Calculated properties

The (11$\bar{2}$0) surface plane of W$_2$MoN$_3$ (P$\bar{6}$m2) (4.3 Å film) was studied in GGA-PBEsol, where its work function φ equals 4.38 eV.
Within r²SCAN, the point defect $\mathrm{v_{Zr}}$[0] (4-fold site) in Zr$_3$GeO$_8$ (I$\bar{4}$2m) (24-atom cell) is found to have an average outward displacement of the defect's nearest neighbors of -0.033 angstrom and a largest host-atom relaxation distance of 0.313 angstrom.
An atomically thin sheet of W$_2$SSe$_3$ (P2/m) (2 layers) was studied in GLLB-SC (remark: doubtful), where its conduction-band effective mass equals 0.56 mₑ.
Within PBE+D3(BJ), an atomically thin sheet of β-plumbous oxide (1 layer) is found to have an ionization potential (IP) of 4.73 eV.
Au substituting for Cu in CuZr2 (I4/mmm) (1 in 9) was studied in GGA-PBEsol, where its energy of substitution equals -0.81 eV.
Within GGA-PBE, the (100) surface plane of ScInN$_2$ (C2/m) (4.8 Å film) is found to have a work function φ of 3.13 eV.
Within PET-OMAD-S (machine-learned potential), Cd2Hg2SeTe3 (R3m) is found to have a polycrystalline shear modulus in the Voigt-Reuss-Hill approximation of 12.53 GPa, a polycrystalline Young's modulus (Hill) of 34.18 GPa, an elastic constant C$_{11}$ of 62.50 GPa, an elastic constant C$_{12}$ of 32.49 GPa, an elastic constant C$_{13}$ of 29.90 GPa and an elastic constant C$_{33}$ of 67.34 GPa.
Within GGA-PBEsol, the point defect $\mathrm{Sb_{Ge}}$ (site 3 of 3) in Ge$_3$Si$_3$N$_8$ (Pm) (1 in 6) is found to have a cell length a of 8.070 angstrom, a lattice parameter b of 3.011 angstrom, a lattice constant c of 7.867 angstrom, a mean distance between the dopant and its 4 nearest neighbours of 2.031 angstrom and a ΔV/V (per-atom volumes) of 3.525 %.
The point defect $\mathrm{In_{Si}}$ in Ge$_5$Si (P3m1) (1 in 4) was studied in PBE+D3(BJ), where its computed E$_{gap}$ (HOMO-LUMO) equals 0.000 eV.
Within PW91, the (010) surface plane of WRuO$_4$ (Cmmm) (3.4 Å film) is found to have a work function φ of 5.70 eV.
TiGe$_2$O$_6$ (C2/c) was studied in r²SCAN, where its average distance from Ti to its 6 nearest neighbors equals 1.982 angstrom.
An atomically thin sheet of HfSSe (C2/m) (2 layers) was studied in PBE+D3(BJ), where its hole effective mass (harmonic mean over directions) equals 0.210 mₑ.